First-principles data

When the gas-phase dissociation RuF(NH2)⁻ → Ru(NH2) + F⁻ is calculated with ωB97M-V//ωB97X-D3(BJ) (remark: not checked against measurements), the energy of dissociation at 0 K is 3.21 eV.
We ran ωB97M-V//ωB97X-D3(BJ) on the gas-phase dissociation TaO(OMe)⁻ → Ta(OMe)⁻ + O (remark: not checked against measurements) and found that its energy of dissociation at 0 K is 8.80 eV.
We ran ωB97M-V//ωB97X-D3(BJ) on the gas-phase dissociation SCl⁺ → S⁺ + Cl (remark: not checked against measurements) and found that its energy of dissociation at 0 K is 3.81 eV.
We ran ωB97M-V//ωB97X-D3(BJ) on the gas-phase dissociation MoCpF⁻ → MoCp + F⁻ (remark: not checked against measurements) and found that its energy of dissociation at 0 K is 3.70 eV.
We ran ωB97M-V//ωB97X-D3(BJ) on the gas-phase dissociation SiMe(OEt)⁻ → Si(OEt)⁻ + CH3 (remark: not checked against measurements; more diffuse functions might bind the anion more; the ion is at best metastable) and found that its energy of dissociation at 0 K is 2.86 eV.
We ran ωB97M-V//ωB97X-D3(BJ) on the dissociation of AsClBr⁻ into AsCl⁻ and Br in the gas phase (remark: not checked against measurements; a ground state's spin is unsure) and found that its energy of dissociation at 0 K is 3.07 eV.
When the gas-phase dissociation HfCp2F2⁺ → HfCpF2⁺ + Cp is calculated with ωB97M-V//ωB97X-D3(BJ) (remark: not checked against measurements), the energy of dissociation at 0 K is 2.35 eV.
When the gas-phase release of a singly charged fluorine cation from SF5Cl⁺ to form SF4Cl is calculated with ωB97M-V//ωB97X-D3(BJ) (remark: not checked against measurements), the energy of dissociation at 0 K is 9.52 eV.
When the gas-phase dissociation Si(OH)(OEt)2⁺ → Si(OEt)2⁺ + OH is calculated with ωB97M-V//ωB97X-D3(BJ) (remark: not checked against measurements), the energy of dissociation at 0 K is 5.64 eV.
We ran ωB97M-V//ωB97X-D3(BJ) on the gas-phase dissociation MoFCl2⁺ → MoCl2⁺ + F (remark: not checked against measurements) and found that its energy of dissociation at 0 K is 4.73 eV.
When the gas-phase dissociation TiCp2Me2⁺ → TiCpMe2⁺ + Cp is calculated with ωB97M-V//ωB97X-D3(BJ) (remark: not checked against measurements), the energy of dissociation at 0 K is 2.22 eV.
When gas-phase cleavage of the parent ion SbFCl⁺ into the fragment ion SbCl⁺ and atomic F is calculated with ωB97M-V//ωB97X-D3(BJ) (remark: not checked against measurements), the energy of dissociation at 0 K is 4.24 eV.
We ran ωB97M-V//ωB97X-D3(BJ) on the gas-phase dissociation FeCl3⁺ → FeCl2⁺ + Cl (remark: not checked against measurements; a ground state's spin is unsure; spin-contaminated) and found that its energy of dissociation at 0 K is 1.33 eV.
When the gas-phase dissociation CoCp(CO)(NH3)⁻ (in loosely held pieces) → Co(CO)(NH3) + Cp⁻ is calculated with ωB97M-V//ωB97X-D3(BJ) (remark: not checked against measurements; the double hybrid and the other functionals disagree; spin-contaminated), the energy of dissociation at 0 K is 1.60 eV.
We ran ωB97M-V//ωB97X-D3(BJ) on the dissociation of InBr3(C2H4)⁻ into InBr2(C2H4)⁻ and Br in the gas phase (remark: not checked against measurements) and found that its energy of dissociation at 0 K is 2.14 eV.
When the gas-phase dissociation CoF(OH)⁺ → Co(OH)⁺ + F is calculated with ωB97M-V//ωB97X-D3(BJ) (remark: not checked against measurements), the energy of dissociation at 0 K is 3.13 eV.
We ran ωB97M-V//ωB97X-D3(BJ) on the gas-phase dissociation GeH3(SH)⁺ → GeH3 + SH⁺ (remark: not checked against measurements) and found that its energy of dissociation at 0 K is 4.25 eV.
We ran ωB97M-V//ωB97X-D3(BJ) on the gas-phase dissociation Nb(OEt)5⁻ → Nb(OEt)4 + OEt⁻ (remark: not checked against measurements) and found that its energy of dissociation at 0 K is 2.95 eV.
We ran ωB97M-V//ωB97X-D3(BJ) on the gas-phase fragmentation [Mo(PF3)]⁻ → [PF3]⁻ + Mo (remark: not checked against measurements; a ground state's spin is unsure; spin-contaminated) and found that its energy of dissociation at 0 K is 1.43 eV.
We ran ωB97M-V//ωB97X-D3(BJ) on gas-phase cleavage of the parent ion SnCl2Br⁺ into the fragment ion SnCl2⁺ and atomic Br (remark: not checked against measurements) and found that its energy of dissociation at 0 K is 2.68 eV.
When the gas-phase dissociation BMe3(AsH3)⁺ → BMe3⁺ + AsH3 is calculated with ωB97M-V//ωB97X-D3(BJ) (remark: not checked against measurements), the energy of dissociation at 0 K is 0.81 eV.
When the gas-phase dissociation YCl⁻ → Y + Cl⁻ is calculated with ωB97M-V//ωB97X-D3(BJ) (remark: not checked against measurements; an atom's spin-orbit lowering may be too small), the energy of dissociation at 0 K is 2.14 eV.
We ran ωB97M-V//ωB97X-D3(BJ) on the gas-phase dissociation LaCl2(NHMe)⁻ → LaCl2 + NHMe⁻ (remark: not checked against measurements) and found that its energy of dissociation at 0 K is 4.43 eV.
When the gas-phase dissociation Mo(CO)(CNMe)⁺ → Mo(CNMe) + CO⁺ (CNMe: methyl isocyanide) is calculated with ωB97M-V//ωB97X-D3(BJ) (remark: not checked against measurements; a ground state's spin is unsure), the energy of dissociation at 0 K is 10.19 eV.
We ran ωB97M-V//ωB97X-D3(BJ) on the gas-phase dissociation AlH(NEt2)⁺ → AlH + NEt2⁺ (rearranged) (remark: not checked against measurements) and found that its energy of dissociation at 0 K is 1.42 eV.
We ran ωB97M-V//ωB97X-D3(BJ) on AsO⁺ → As⁺ + O in the gas phase (remark: not checked against measurements; an atom's spin-orbit lowering may be too small) and found that its energy of dissociation at 0 K is 6.14 eV.
We ran ωB97M-V//ωB97X-D3(BJ) on the gas-phase release of a singly charged chlorine cation from Si2HCl5⁺ to form SiCl3SiHCl (parent molecule: pentachlorodisilane) (remark: not checked against measurements) and found that its energy of dissociation at 0 K is 7.93 eV.
We ran ωB97M-V//ωB97X-D3(BJ) on the gas-phase dissociation SnH3(NMe2)⁺ → SnH2(NMe2) + H⁺ (remark: not checked against measurements) and found that its energy of dissociation at 0 K is 8.99 eV.
When the dissociation of TaHCl2⁻ into TaCl2⁻ and H in the gas phase is calculated with ωB97M-V//ωB97X-D3(BJ) (remark: not checked against measurements; a ground state's spin is unsure), the energy of dissociation at 0 K is 2.55 eV.
We ran ωB97M-V//ωB97X-D3(BJ) on the gas-phase release of a singly charged chlorine cation from GeCl2Br⁺ to form GeClBr (remark: not checked against measurements) and found that its energy of dissociation at 0 K is 6.58 eV.
We ran ωB97M-V//ωB97X-D3(BJ) on the gas-phase dissociation SnMe3(OMe)⁺ → SnMe3 + OCH3⁺ (rearranged) (remark: not checked against measurements) and found that its energy of dissociation at 0 K is 2.09 eV.
We ran ωB97M-V//ωB97X-D3(BJ) on the gas-phase dissociation GeMe2(vinyl)⁻ → GeMe2 + C2H3⁻ (remark: not checked against measurements; a structure keeps a stray imaginary mode) and found that its energy of dissociation at 0 K is 3.05 eV.